Formula  Space group  Theory  Computed E_g^dir [eV]
Sr2NBr  R-3m  HSE06@PBE  2.967
Cs2PbCdCl6  P4/mmm  PW91  2.428